wurtzite Zn0.67Mg0.33O with Sc on 12.5% of the cation sites and compensating vacancies on 6.25% of the cation sites, stress-free, one quasi-random Zn23Mg16Sc6O48 cell
functional: r²SCAN+rVV10
mean Born effective charge of zinc at right angles to the c axis: 2.01 e
mean transverse (Born) effective charge Z*T of Zn for displacement and polarization along c: 2.04 e
mean Born effective charge of magnesium at right angles to the c axis: 1.89 e
mean transverse (Born) effective charge Z*T of Mg for displacement and polarization along c: 2.05 e
mean Born effective charge of scandium at right angles to the c axis: 3.14 e
mean transverse (Born) effective charge Z*T of Sc for displacement and polarization along c: 3.42 e

wurtzite Zn0.67Mg0.33O with Be on 4.17% of the cation sites, stress-free, one quasi-random Zn30Mg16Be2O48 cell
functional: r²SCAN+rVV10
mean Born effective charge of zinc at right angles to the c axis: 2.00 e
mean transverse (Born) effective charge Z*T of Zn for displacement and polarization along c: 2.05 e
mean Born effective charge of magnesium at right angles to the c axis: 1.89 e
mean transverse (Born) effective charge Z*T of Mg for displacement and polarization along c: 1.97 e
mean Born effective charge of beryllium at right angles to the c axis: 1.94 e
mean transverse (Born) effective charge Z*T of Be for displacement and polarization along c: 1.96 e